Simulation summary

crystal & space group & case & method & remark & result \\
\hline
B20 RuGe & - & - & DFT-r2SCAN & - & softest optical mode frequency at q = 0 (negative if unstable) 120.9 cm^-1; mean κ_lat (T = 300 K) 8.777 W m⁻¹ K⁻¹; isotropic average of the lattice thermal conductivity tensor at 300 K in the absence of isotopic disorder 9.127 W m⁻¹ K⁻¹ \\
BeZn5S4Te2 & Cm & - & DFT-PBEsol & doubtful & ε(0) 10.1 \\
HfZrGa2 & Amm2 & - & DFT-PBEsol & without LO-TO splitting & highest-frequency Γ mode without LO–TO splitting 257 cm^-1 \\
magnesite (MgCO3) & R-3c & -4.5% uniaxial strain along [1-100] & DFT (LDA) & - & calculated Eg (direct) 5.449 eV \\
TaRh2Ru & P4/mmm & - & DFT (LDA) & - & electronic density of states near the Fermi level (within about 0.2 eV) 0.764 states/eV per atom; average electron speed at the Fermi level 4.874 10⁵ m/s \\
LaIrAu & P-6m2 & - & GAM & doubtful: it relaxed to a cell whose proportions differ from the given one's by over 8%; without LO-TO splitting & highest-frequency Γ mode without LO–TO splitting 137 cm^-1 \\
SrLa2SnO6 & R3 & - & PBEsol+D3 & - & calculated band gap Eg 3.25 eV \\
PbGe3Si & Imm2 & - & DFT-PBEsol & - & θD from the mean sound velocity 253.3 K \\
TaPdGe & P-62m & - & DFT-r2SCAN & - & electronic density of states near the Fermi level (within about 0.2 eV) 0.770 states/eV per atom \\
NaZnCl3 & R-3 & - & DFT-PBEsol & doubtful & reciprocal of the direction-averaged inverse hole effective mass 1.685 m_0 \\
ordered Cd0.2Zn0.8Se0.8Te0.2 & Imm2 & at a pressure of 2 GPa & r2SCAN+rVV10 & - & calculated Eg (direct) 1.324 eV \\
Nb2V4N3 & C2 & - & DFT-r2SCAN & - & mean Nb–neighbor distance (3 nearest neighbors) 2.107 angstrom; mean V–neighbor distance (3 nearest neighbors) 2.022 angstrom \\